{"formula": "TaFeIrZn", "sg": "F-43m", "xc": "r2SCAN+SOC", "magnetocrystalline anisotropy energy per unit volume [MJ/m³]": -8.37, "E_MAE [meV per magnetic atom]": -3.0}
{"formula": "Ti7TaC8", "sg": "Fm-3m, No. 225", "xc": "r2SCAN", "electron occupation of the 3d subshell per titanium atom": 2.7, "electron occupation of the 5d subshell per tantalum atom": 3.7, "electron occupation of the 2p subshell per carbon atom": 3.4, "barycentre of the filled part of the C 2p band referenced to the Fermi energy [eV]": -3.47}
{"formula": "Lu2HfIr3", "sg": "P4/mmm, No. 123", "xc": "r2SCAN", "CIELAB lightness L*": 75, "a* coordinate in CIELAB color space": 6, "CIE b*": 13, "C* value in CIELAB color space": 15}
{"formula": "NaTlNpBr6", "sg": "P-31c, No. 163", "xc": "r2SCAN+rVV10", "formation energy [eV atom⁻¹]": -1.52}